Simulation summary

Q: What does the study of doping limits (r2SCAN+rVV10, against HSE06's band edges) give for monoclinic In6Se7 (P2_1/m)?
A: The n-type doping limit below the conduction-band bottom is 0.28 eV, the p-type doping limit above the valence-band top is -0.15 eV and the lower doping limit is -0.15 eV.

Q: What does r2SCAN give for the (21-31) face of hexagonal FeCo3Ni3 (P6_3/m)?
A: The work function is 4.76 eV.

Q: What does r2SCAN+rVV10 give for tetragonal Ca3EuO4 (P4/mmm)?
A: The bulk modulus is 116 GPa.

Q: What does r2SCAN+rVV10 give for the (010) surface of Y4PtSe3 (Cmcm)?
A: The surface energy is 0.59 J/m2.

Task: estimate the HSE06 result for rhombohedral ScNbNi2Sn2 (R3m).
Answer: calculated least direct gap 1.36 eV and calculated band gap with spin-orbit coupling 0.59 eV

Task: estimate the r2SCAN result for Cl at an interstitial site (Cl(i)) in orthorhombic Co7Ni3 (Amm2).
Answer: volume that one added Cl atom takes up 19.9 Å³ and change of the cell's net moment with one Cl atom added -0.27 μB

Task: estimate the derived from a search for surface states (r2SCAN) result for orthorhombic CaTi2SnO6 (Amm2) (remark: may differ on a face or cut of like energy).
Answer: share of the crystal's semilocal gap that the face keeps 100 %

Q: What does r2SCAN give for orthorhombic Y2TlPb3 (Cmmm)?
A: The bulk modulus is 56 GPa.

Task: estimate the r2SCAN result for tetragonal Y4AgS2 (I4/mmm).
Answer: calculated band gap 0.00 eV

Task: estimate the r2SCAN result for L12 Mg3In.
Answer: net moment 0.00 μB/atom

Q: What does r2SCAN+U give for triclinic Li2CoTi4O4(AsO4)4 (P1) (remark: the magnetic order is undecided)?
A: The largest atomic moment is 2.61 μB, the magnetisation is 0.09 T and the lead of parallel spins over the best other order is 0.0 meV per magnetic atom.

Task: estimate the r2SCAN result for orthorhombic Y5Si2As2 (Cmce).
Answer: bulk modulus 77 GPa

Task: estimate the HSE06+D3 result for Ag2GeSe2S (Cmc21).
Answer: calculated band gap 1.18 eV

Task: estimate the r2SCAN+rVV10 result for the (110) face of monoclinic Li2TlBr5 (Cm) (remark: perhaps lowered by a distortion).
Answer: surface energy 0.14 J/m2

Task: estimate the r2SCAN result for the (010) face of monoclinic Mg16Cd7SnTe8Se16 (Pm).
Answer: surface energy 0.28 J/m2

Task: estimate the PBEsol result for LiLa8Hf15Ir16 (P-4m2).
Answer: shear modulus 27 GPa and Young's modulus 75 GPa

Q: What does r2SCAN+U give for triclinic Fe7(BP4O16)(PO4)4 (P1)?
A: The energy of formation is -2.21 eV/atom.

Task: estimate the the study of adsorption in HSE06 (starting from r2SCAN+rVV10's structures) result for the (010) surface of InAsS3 (Cmc21).
Answer: adsorption energy of H by HSE06 0.89 eV

Task: estimate the r2SCAN result for tetragonal AgZnGaSe3 (I-42d).
Answer: calculated band gap 0.96 eV

Task: estimate the r2SCAN result for orthorhombic Ag2Al3 (Immm).
Answer: bulk modulus 100 GPa

Task: estimate the r2SCAN result for orthorhombic FeCoB2 (Pmc2_1).
Answer: calculated band gap 0.00 eV

Task: estimate the r2SCAN result for tetragonal Rb2NiO2 (I4/mmm).
Answer: density 3.85 g/cm³, energy above competing phases -38 meV/atom and cohesive energy 3.67 eV/atom

Task: estimate the DD-RSH-CAM with spin-orbit coupling result for orthorhombic perovskite strontium zirconate (Pnma).
Answer: calculated band gap 6.60 eV

Q: What does r2SCAN+rVV10 give for orthorhombic CuSe3Br (Pmna)?
A: The bulk modulus is 25 GPa.

Task: estimate the the study of a defect (r2SCAN+rVV10, against HSE06's band edges) result for As substituting for Se (As(Se)) in monoclinic In2Se5 (C2/m).
Answer: defect's formation energy in mid-gap, under the growth that favours it 0.17 eV

Task: estimate the r2SCAN+rVV10 result for rhombohedral copper scandium oxide.
Answer: bulk modulus 153 GPa

Task: estimate the r2SCAN+D4 result for rhombohedral Sb4Te2S (R-3m).
Answer: shear modulus 18 GPa and Young's modulus 45 GPa

Q: What does r2SCAN give for the (211) face of tetragonal Ta2Ga (I4/mcm) (slab: large)?
A: The adsorption energy of H by r2SCAN is -1.17 eV.

Q: What does HSE06 give for cubic BaSrCaSeO6 (F-43m)?
A: The calculated band gap is 4.48 eV.

Q: What does r2SCAN give for the (101) face of orthorhombic V20FeSi4C7 (Cmm2)?
A: The surface energy is 2.80 J/m2.

Q: What does r2SCAN give for rhombohedral Mn12Ge5 (R32)?
A: The shear modulus is 40 GPa and the Young's modulus is 102 GPa.

Task: estimate the HSE06 result for rhombohedral GaSiSe (R-3m).
Answer: calculated band gap 1.56 eV